Simulation summary

CeF6Sr in Fm-3m by r²SCAN shifted to the HSE06 gap => direct absorption onset at α = 10 μm⁻¹ 5.88 eV, absorption coefficient at 589 nm from direct transitions 0.00 per μm, η_max of an ideal 0.5 μm thick solar cell (direct transitions only) 0.0 %
K4CaNp3O12 in Im-3m by r²SCAN shifted to the HSE06 gap => direct absorption onset at α = 10 μm⁻¹ 4.59 eV, absorption coefficient at 589 nm from direct transitions 0.00 per μm, η_max of an ideal 0.5 μm thick solar cell (direct transitions only) 0.0 %
Mg6O8Pb in Fm-3m by r²SCAN shifted to the HSE06 gap => direct absorption onset at α = 10 μm⁻¹ 5.03 eV, absorption coefficient at 589 nm from direct transitions 0.00 per μm, η_max of an ideal 0.5 μm thick solar cell (direct transitions only) 0.0 %
Cl6Cs2MnZn in Fm-3m by r²SCAN+U+rVV10 shifted to the HSE06 gap => direct absorption onset at α = 10 μm⁻¹ 4.95 eV, absorption coefficient at 589 nm from direct transitions 0.00 per μm, η_max of an ideal 0.5 μm thick solar cell (direct transitions only) 0.0 %